Simulation summary

Calculations on NaCu2VSe4 (space group P-42m) with r2SCAN+rVV10 yield a computed least direct gap of 1.07 eV.
Calculations on monoclinic AlCaSiO4F (space group C2/c, monoclinic) with HSE06 yield a computed least direct gap of 7.27 eV and a computed band gap with spin-orbit coupling of 7.27 eV.
Calculations on tetragonal MnRa2Ge2O7 (space group P-421m, tetragonal) with r2SCAN+U yield a computed least direct gap of 2.41 eV and a computed band gap with spin-orbit coupling of 2.37 eV.
With HSE06, we obtain for monoclinic ordered Cd0.5Zn0.5O (space group Cm, monoclinic) a computed least direct gap of 1.38 eV and a computed band gap with spin-orbit coupling of 1.38 eV.
Calculations on CsInP2O7 (space group P21/c) with HSE06 yield a computed least direct gap of 6.11 eV and a computed band gap with spin-orbit coupling of 5.99 eV.
Calculations on monoclinic BeP2 (beryllium phosphide) (space group P21/c, monoclinic) with HSE06 yield a computed least direct gap of 1.76 eV and a computed band gap with spin-orbit coupling of 1.72 eV.
With HSE06, we obtain for Sr7Os4O19 (space group C2/m) a computed least direct gap of 0.44 eV.
Calculations on hexagonal MoWTe3Se (space group P-6m2, hexagonal) with HSE06 yield a computed least direct gap of 0.65 eV, a computed band gap with spin-orbit coupling of 0.33 eV and a computed least direct gap with spin-orbit coupling of 0.33 eV.
Calculations on monoclinic Rb2TlInBr4 (rubidium thallium indium bromide) (space group P2/m, monoclinic) with r2SCAN+rVV10 yield a computed least direct gap of 2.98 eV and a computed band gap with spin-orbit coupling of 2.81 eV.
Calculations on monoclinic Tl3SBr (space group C2/m, monoclinic) with r2SCAN+rVV10 yield a computed least direct gap of 1.25 eV and a computed band gap with spin-orbit coupling of 0.64 eV.
With HSE06, we obtain for hexagonal ScH2Cl3 (space group P63/mmc, hexagonal) a computed least direct gap of 3.94 eV and a computed band gap with spin-orbit coupling of 3.94 eV.
With HSE06, we obtain for rhombohedral Na2CsSbBr6 (space group R3, rhombohedral) a computed least direct gap of 3.93 eV, a computed band gap with spin-orbit coupling of 3.61 eV and a computed least direct gap with spin-orbit coupling of 3.61 eV.
With r2SCAN+rVV10, we obtain for triclinic RbSb2S4 (space group P-1, triclinic) a computed least direct gap of 1.85 eV and a computed band gap with spin-orbit coupling of 1.40 eV.
With r2SCAN+U+rVV10, we obtain for tetragonal MoTl2SCl5 (space group I4mm, tetragonal) a computed least direct gap of 1.52 eV and a computed band gap with spin-orbit coupling of 1.28 eV.
With r2SCAN+rVV10, we obtain for tetragonal RaClF (space group P4/nmm, tetragonal) a computed least direct gap of 6.06 eV and a computed band gap with spin-orbit coupling of 5.98 eV.
With HSE06, we obtain for Ag3RuBr7 (space group Cm) a computed least direct gap of 0.91 eV.